Simulation summary

- Na3PS4, (001) film, about 14 Å thick (on the ordered crystal's own axes), with Se for the outermost S: DFT-PBEsol electron affinity χ 3.6 eV
- Pb3Si2GeCl18 (R32): DFT (LDA) harmonic mean of the directional hole effective masses 3.001 mₑ